crystal	space group	system	observed	theory	result
monoclinic N6Si3Y2	C2/m, no. 12	-	-	r²SCAN	direction-averaged optical dielectric constant 5.213; polarization-averaged long-wavelength refractive index 2.283
orthorhombic CoSi (cobalt monosilicide)	Pnma, no. 62	-1.2% biaxial strain in the (001) plane	-	HSE06	atomic volume 11 Å³ per atom
hexagonal Al3Mg3PtSi2	P-62m, no. 189	-	-	PBEsol	atomic volume 17 Å³ per atom
monoclinic Mg3SeTe3Zn	Cm, no. 8	-	-	DSH	theoretical band gap 3.1 eV
Mg4ZnS5	I4/m	-	-	r²SCAN	theoretical E_g^dir 2.730 eV
orthorhombic AlGaN4Sc2	Pmmm, no. 47	-	-	HSE06	B_0 228 GPa
Ti5Ru	P4/mmm	-	-	PET-OMat-S (machine-learned potential)	C44 61.24 GPa; ν_H 0.321; polycrystalline longitudinal sound velocity 5.677 km/s; polycrystalline shear wave velocity 2.917 km/s; Debye temperature Θ_D from the average sound velocity 382.6 K
hexagonal CN4Ti5	P-6m2, no. 187	-	-	HSE06	theoretical band gap 0.0 eV
orthorhombic Al2CuZr	Cmcm, no. 63	-	-	PET-OMat-S (machine-learned potential)	atomic volume 16 Å³ per atom
monoclinic Hf3N4 (hafnium(IV) nitride)	C2/m, no. 12	-2.25% biaxial strain in the (001) plane	unstrained Hf3N4 (cubic (c-Hf3N4), I-43d): band gap = 1.8 eV	HSE12s	theoretical E_g^dir 1.899 eV
cubic HfPbPd	F-43m, no. 216	-	-	r²SCAN	mass density 12.45 g cm⁻³; mean nearest-neighbor separation 2.773 angstrom; lattice parameter a 6.403 angstrom; mean distance between the palladium site and the 8 closest atoms 2.773 angstrom
hexagonal BaO3Pd	P63/mmc, no. 194	-	-	PBEsol	atomic volume 14 Å³ per atom